When near-interface O vacancy in SiO2/Si(110) (2.6 Å from interface 2 in a-SiO2, coordinated by 2 Si) is calculated with TASK (remark: one site in one model; one charge is only metastable; its rebonding leaves an atom further out short of a bond; the same calculation in HSE06 missed its lab check), the ε(+2/0) − E_VBM, Si is -0.74 eV.
We ran DFT-r2SCAN on P on Si's site near the interface of HfO2/SiO2 on Si(001) (distance from interface 1 2.1 Å, within Si, upper (001) face adjoining SiO2) (remark: one site in one model; one charge is only metastable; includes a wider rearrangement of the stack; the same calculation in HSE06 missed its lab check) and found that its ε(0/-1) − E_VBM, Si is 0.94 eV.
When a 3H-decorated Si vacancy near the Si4O5N2/Si(001) interface (in the silicon, 3.4 Å away from interface 1) is calculated with DFT-HSE06 (remark: one site in one model; this method missed its lab check), the ε(+1/0) − E_VBM, Si is 0.11 eV and the ε(0/-1) − E_VBM, Si is 0.92 eV.